Calculated properties

reaction in water in which H2O2, acting with the H3O⁺ cation, oxidizes the Ge–Si bond of Ge(SiH3)(OH)2-SiH3 (a molecular model of SiGe), nonconcerted oxidation, 3 additional explicit H₂O, 1 M preformed etchant complex
functional: ωB97M-V/C-PCM//B3LYP-D4
remark: this method missed its lab check; in ωB97M-V/SMD it lies below a neighboring minimum, so is no barrier from that side
ΔG_TS1 vs. isolated reactants (Si–O bond making plus 2 H transfers, T = 25 °C): 65.3 kJ/mol

the aqueous cleavage of the Ge-Ge bond of GeH(GeH3)2-GeH3 (a cluster model of germanium) by water, 3 further explicit waters, in pure water, direct path with no adduct
functional: LC-ωPBE-D3(BJ)/SMD//B3LYP-D4
remark: this method missed its lab check; no saddle was found, so a constrained structure stands in for it
G(TS1) − G(separated reactants) for Ge–O formation, Ge–Ge cleavage and H transfer at 25 °C: 190.7 kJ/mol

aqueous cleavage of the Si-O bond of Si(OH)3-OB(OH)3⁻ (a cluster model of borosilicate glass) by water, associative reaction in pure water with 3 more waters included explicitly
functional: PBE0-D3(BJ)/SMD//B3LYP-D4
remark: this method missed its lab check; in ωB97M-V/SMD it lies below a neighboring minimum, so is no barrier from that side
activation free energy ΔG‡ from the isolated reactants to TS1 at 25 °C (H transfer with formation of the Si-O bond): 63.4 kJ/mol

hydrolytic Si–N scission mediated by aqueous NH3 in a SiF3-N(SiH3)2 cluster representing silicon nitride, microsolvated by 3 extra waters, 1 mol/L etchant, associative route
functional: r²SCAN-D4/SMD//B3LYP-D4
remark: this method missed its lab check; no saddle was found, so a constrained structure stands in for it
ΔG of TS1 for Si-O bond formation at 25 °C with respect to the separate reactants: 30.9 kJ/mol

the aqueous oxidation of the Si-Ge bond of SiH2(OH)-Ge(SiH3)3 (a cluster model of SiGe) by peracetic acid, 3 further explicit waters, etchant at 1 mol/L, multistep oxidation
functional: r²SCAN-D4/SMD//B3LYP-D4
remark: this method missed its lab check; in ωB97M-V/SMD it lies below a neighboring minimum, so is no barrier from that side
activation free energy ΔG‡ from the isolated reactants to TS1 at 25 °C (H transfer with formation of the Si-O bond): 57.1 kJ/mol

Ge-H bond cleavage in Ge(SiH3)2F-H (SiGe cluster model) by aqueous HF, microsolvated by 3 extra waters, 1 mol/L etchant, associative route
functional: LC-ωPBE-D3(BJ)/SMD//B3LYP-D4
remark: this method missed its lab check; in ωB97M-V/SMD it lies below a neighboring minimum, so is no barrier from that side
activation free energy ΔG‡ from the isolated reactants to TS1 at 25 °C (H transfer with formation of the Ge-F bond): 34.8 kJ/mol

Si–O bond cleavage in Si(OH)2F-OSiH3 (SiO2 cluster model) by acetic acid in aqueous solution, microsolvated by 3 extra waters, 1 mol/L etchant, associative route
functional: ωB97M-V/SMD//B3LYP-D4
remark: this method missed its lab check; in ωB97M-V/SMD it lies below a neighboring minimum, so is no barrier from that side
ΔG_TS1 vs. isolated reactants (Si–O bond making plus 2 H transfers, T = 25 °C): 43.9 kJ/mol
G(TS2) − G(separated reactants) for H transfer at 25 °C: 68.4 kJ/mol

aqueous reaction SiF3-NHSiH3 + F⁻ (Si–N cleavage, SiN_x cluster model), microsolvated by 3 extra waters, 1 mol/L etchant, associative route
functional: r²SCAN-D4/SMD//B3LYP-D4
remark: this method missed its lab check; in ωB97M-V/SMD it lies below a neighboring minimum, so is no barrier from that side; the vibrations don't confirm a saddle
ΔG of TS1 for Si-F bond formation at 25 °C with respect to the separate reactants: 15.6 kJ/mol

aqueous germanium–hydrogen bond oxidation in the Ge(SiH3)F2–H cluster model of SiGe with HO2⁻ as the oxidizing agent, extra explicit H2O: 3, etchant: 1 mol/L, reaction type: multistep oxidation
functional: LC-ωPBE-D3(BJ)/SMD//B3LYP-D4
remark: this method missed its lab check; no saddle was found, so a constrained structure stands in for it
ΔG of TS1 for Ge-O bond formation at 25 °C with respect to the separate reactants: 15.5 kJ/mol

aqueous-phase scission of the silicon–oxygen bond in SiF3-OSi(OH)2F (a molecular model for SiO2) by the F⁻ ion, microsolvated by 3 extra waters, 1 mol/L etchant, associative route
functional: r²SCAN-D4/SMD//B3LYP-D4
remark: this method missed its lab check; no saddle was found, so a constrained structure stands in for it; in ωB97M-V/SMD it lies below a neighboring minimum, so is no barrier from that side
ΔG of TS1 for Si-F bond formation at 25 °C with respect to the separate reactants: -5.7 kJ/mol

aqueous cleavage of the Si-N bond of Si(OH)2-NH in the ring Si(OH)2NH(SiH2NH) (a cluster model of silicon nitride) by HF with H3O⁺, associative mechanism, 3 additional explicit waters, preformed etchant complex at 1 mol/L
functional: ωB97M-V/SMD//B3LYP-D4
remark: this method missed its lab check; in ωB97M-V/SMD it lies below a neighboring minimum, so is no barrier from that side
ΔG_TS1 vs. isolated reactants (Si–F bond making plus 2 H transfers, T = 25 °C): -11.6 kJ/mol

cleavage of the Ge–H bond in the Ge(GeH3)2(SiH3)–H cluster model of SiGe by OH⁻ in aqueous solution, adduct-free direct pathway, 1 M etchant, 3 added explicit waters
functional: LC-ωPBE-D3(BJ)/SMD//B3LYP-D4
remark: this method missed its lab check; no saddle was found, so a constrained structure stands in for it
ΔG(TS1) vs. separated reactants (Ge-O forms, Ge-H breaks, 25 °C): 132.0 kJ/mol

reaction of F⁻ with the Si(SiH3)3–Cl cluster model of halogen-etched Si that breaks the Si–Cl bond in water, microsolvated by 2 extra waters, 1 mol/L etchant, associative route
functional: DLPNO-CCSD(T)/CBS//B3LYP-D4 plus ωB97M-V/SMD solvation
remark: this method missed its lab check; no saddle was found, so a constrained structure stands in for it; in ωB97M-V/SMD it lies below a neighboring minimum, so is no barrier from that side
ΔG of TS1 for Si-F bond formation at 25 °C with respect to the separate reactants: 27.4 kJ/mol

Si nitride Si-N bond cleavage by HF + H3O⁺ (Si(NH2)F2-NH2 cluster, water as solvent), associative mechanism, 3 additional explicit waters, preformed etchant complex at 1 mol/L
functional: ωB97M-V/SMD//B3LYP-D4
remark: this method missed its lab check; in ωB97M-V/SMD it lies below a neighboring minimum, so is no barrier from that side
activation free energy ΔG‡ from the isolated reactants to TS1 at 25 °C (H transfer with formation of the Si-F bond): 9.8 kJ/mol
G(TS2) − G(separated reactants) for H transfer at 25 °C: -61.1 kJ/mol
G_rel of the 4th TS (H transfer, 25 °C, zero at separated reactants): -127.0 kJ/mol

the aqueous cleavage of the Si-O bond of Si(OSiH3)2(CH3)-OSiH3 (a cluster model of a low-k organosilicate) by HF2⁻ with NH4⁺, 3 further explicit waters, etchant at 1 mol/L, its parts already together, associative path
functional: PBE0-D3(BJ)/SMD//B3LYP-D4
remark: this method missed its lab check; in ωB97M-V/SMD it lies below a neighboring minimum, so is no barrier from that side
ΔG of TS1 for Si-F bond formation at 25 °C with respect to the separate reactants: 71.5 kJ/mol
relative Gibbs energy of TS2 (Si-O cleavage and H transfer, 25 °C, separated reactants = 0): 68.8 kJ/mol

aqueous cleavage of the Si-N bond of SiF2-NH in the ring SiF2NH(SiH2NH)2 (a cluster model of silicon nitride) by HF with H3O⁺, associative mechanism, 3 additional explicit waters, preformed etchant complex at 1 mol/L
functional: ωB97M-V/SMD//B3LYP-D4
remark: this method missed its lab check; in ωB97M-V/SMD it lies below a neighboring minimum, so is no barrier from that side
activation free energy ΔG‡ from the isolated reactants to TS1 at 25 °C (H transfer with formation of the Si-F bond): 24.3 kJ/mol

aqueous cleavage of the Ge-O bond of GeF3-OSiH3 (a cluster model of SiGe's oxide) by H2O2 (keeping its O-O bond), microsolvated by 3 extra waters, 1 mol/L etchant, associative route
functional: LC-ωPBE-D3(BJ)/SMD//B3LYP-D4
remark: this method missed its lab check; no saddle was found, so a constrained structure stands in for it
activation free energy ΔG‡ from the isolated reactants to TS1 at 25 °C (H transfer with formation of the Ge-O bond): 37.1 kJ/mol

oxidation of Si(GeH3)(SiH3)(OH)-H (a cluster analogue of SiGe) at its Si-H bond by ethaneperoxoic acid in aqueous media, extra explicit H2O: 3, etchant: 1 mol/L, reaction type: multistep oxidation
functional: ωB97M-V/SMD//B3LYP-D4
remark: this method missed its lab check; in ωB97M-V/SMD it lies below a neighboring minimum, so is no barrier from that side
ΔG_TS1 vs. isolated reactants (Si–O bond making plus 2 H transfers, T = 25 °C): 68.0 kJ/mol
G_rel of the 2nd TS (2 H transfers, T = 25 °C, zero at isolated reactants): 69.2 kJ/mol

aqueous cleavage of the Si-O bond of Si(CH2Cl)(OH)2-OSiH3 (a cluster model of a low-k film or a silane's monolayer) by water (helped by H3PO4), microsolvated by 3 extra waters, 1 mol/L etchant, associative route
functional: ωB97M-V/SMD//B3LYP-D4
remark: this method missed its lab check; in ωB97M-V/SMD it lies below a neighboring minimum, so is no barrier from that side
activation free energy ΔG‡ from the isolated reactants to TS1 at 25 °C (H transfer with formation of the Si-O bond): 85.1 kJ/mol
relative Gibbs energy of TS2 (Si-O cleavage and H transfer, 25 °C, separated reactants = 0): 89.6 kJ/mol

aqueous-phase scission of the silicon–germanium bond in SiH2(GeH3)-GeH3 (a molecular model for SiGe) by HF, microsolvated by 3 extra waters, 1 mol/L etchant, associative route
functional: ωB97M-V/C-PCM//B3LYP-D4
remark: this method missed its lab check; in ωB97M-V/SMD it lies below a neighboring minimum, so is no barrier from that side
ΔG_TS1 vs. isolated reactants (Si–F bond making plus 2 H transfers, T = 25 °C): 87.8 kJ/mol
ΔG(TS3, H transfer) vs. separated reactants at 25 °C: 94.8 kJ/mol

aqueous-phase scission of the silicon–germanium bond in SiH2(OH)-GeH3 (a molecular model for SiGe) by the F⁻ ion, microsolvated by 3 extra waters, 1 mol/L etchant, associative route
functional: r²SCAN-D4/SMD//B3LYP-D4
remark: this method missed its lab check; no saddle was found, so a constrained structure stands in for it
ΔG of TS1 for Si-F bond formation at 25 °C with respect to the separate reactants: 43.8 kJ/mol

the aqueous cleavage of the Si-F bond of Si(SiH3)3-F (a cluster model of silicon after a halogen's etch) by H3PO4, 3 further explicit waters, etchant at 1 mol/L, associative path
functional: LC-ωPBE-D3(BJ)/SMD//B3LYP-D4
remark: this method missed its lab check; in ωB97M-V/SMD it lies below a neighboring minimum, so is no barrier from that side
activation free energy ΔG‡ from the isolated reactants to TS1 at 25 °C (H transfer with formation of the Si-O bond): 37.7 kJ/mol

water-induced Si–F bond scission in the Si(SiH3)3–F cluster model of post-halogen-etch Si in aqueous media, associative reaction in pure water with 6 more waters included explicitly
functional: LC-ωPBE-D3(BJ)/SMD//B3LYP-D4
remark: this method missed its lab check; no saddle was found, so a constrained structure stands in for it
ΔG of TS1 for Si-O bond formation at 25 °C with respect to the separate reactants: 26.6 kJ/mol

aqueous cleavage of the Si-O bond of SiF3-OSO2OH (a cluster model of SiO2 in sulfuric acid) by HF2⁻, microsolvated by 3 extra waters, 1 mol/L etchant, associative route
functional: PBE0-D3(BJ)/SMD//B3LYP-D4
remark: this method missed its lab check; no saddle was found, so a constrained structure stands in for it
ΔG of TS1 for Si-F bond formation at 25 °C with respect to the separate reactants: -62.7 kJ/mol

oxidation of the Si–Si bond in the silicon cluster model SiH2F-SiH3 by HO2⁻ in aqueous solution, extra explicit H2O: 3, etchant: 1 mol/L, reaction type: multistep oxidation
functional: ωB97M-V/SMD//B3LYP-D4
remark: this method missed its lab check; no saddle was found, so a constrained structure stands in for it; in ωB97M-V/SMD it lies below a neighboring minimum, so is no barrier from that side
ΔG of TS1 for Si-O bond formation at 25 °C with respect to the separate reactants: 12.4 kJ/mol

H2O2-mediated oxidation of the SiGe model compound Si(GeH3)2(OH)–H at the Si–H bond in water, extra explicit H2O: 3, etchant: 1 mol/L, reaction type: multistep oxidation
functional: ωB97M-V/C-PCM//B3LYP-D4
remark: this method missed its lab check; in ωB97M-V/SMD it lies below a neighboring minimum, so is no barrier from that side
activation free energy ΔG‡ from the isolated reactants to TS1 at 25 °C (H transfer with formation of the Si-O bond): 81.9 kJ/mol

aqueous-phase scission of the silicon–oxygen bond in SiF3-OSiH3 (a molecular model for SiO2) by H3PO4, microsolvated by 3 extra waters, 1 mol/L etchant, associative route
functional: ωB97M-V/SMD//B3LYP-D4
remark: this method missed its lab check; in ωB97M-V/SMD it lies below a neighboring minimum, so is no barrier from that side
ΔG of TS1 for Si-O bond formation at 25 °C with respect to the separate reactants: 23.4 kJ/mol
ΔG(TS3, H transfer) vs. separated reactants at 25 °C: 15.1 kJ/mol

Si–C bond cleavage in the SiC or SiCO cluster model SiF3-CH2SiH3 by F⁻ in aqueous solution, microsolvated by 3 extra waters, 1 mol/L etchant, associative route
functional: LC-ωPBE-D3(BJ)/SMD//B3LYP-D4
remark: this method missed its lab check; no saddle was found, so a constrained structure stands in for it; in ωB97M-V/SMD it lies below a neighboring minimum, so is no barrier from that side
ΔG of TS1 for Si-F bond formation at 25 °C with respect to the separate reactants: 33.3 kJ/mol

water-induced Si–H scission in the Si model cluster SiH(SiH3)2-H under aqueous conditions, associative reaction in pure water with 3 more waters included explicitly
functional: ωB97M-V/C-PCM//B3LYP-D4
remark: this method missed its lab check; in ωB97M-V/SMD it lies below a neighboring minimum, so is no barrier from that side
ΔG_TS1 vs. isolated reactants (Si–O bond making plus 2 H transfers, T = 25 °C): 130.8 kJ/mol

the aqueous cleavage of the Si-O bond of Si(OH)3-OSiH3 (a cluster model of SiO2) by H2O2 (keeping its O-O bond), 3 further explicit waters, etchant at 1 mol/L, associative path
functional: DLPNO-CCSD(T)/CBS//B3LYP-D4 plus ωB97M-V/SMD solvation
remark: this method missed its lab check; in ωB97M-V/SMD it lies below a neighboring minimum, so is no barrier from that side
activation free energy ΔG‡ from the isolated reactants to TS1 at 25 °C (H transfer with formation of the Si-O bond): 78.5 kJ/mol

oxidation of Si(GeH3)2F–GeH3 (SiGe model cluster) at the Si–Ge bond by CH3COOOH(aq), extra explicit H2O: 3, etchant: 1 mol/L, reaction type: multistep oxidation
functional: LC-ωPBE-D3(BJ)/SMD//B3LYP-D4
remark: this method missed its lab check; in ωB97M-V/SMD it lies below a neighboring minimum, so is no barrier from that side
activation free energy ΔG‡ from the isolated reactants to TS1 at 25 °C (H transfer with formation of the Si-O bond): 45.8 kJ/mol

Si-Ge bond oxidation by HO2⁻(aq) (Si(OSiH3)(GeH3)2-GeH3 cluster, model for SiGe under native oxide), extra explicit H2O: 3, etchant: 1 mol/L, reaction type: multistep oxidation
functional: r²SCAN-D4/SMD//B3LYP-D4
remark: this method missed its lab check; no saddle was found, so a constrained structure stands in for it; in ωB97M-V/SMD it lies below a neighboring minimum, so is no barrier from that side
ΔG of TS1 for Si-O bond formation at 25 °C with respect to the separate reactants: 24.7 kJ/mol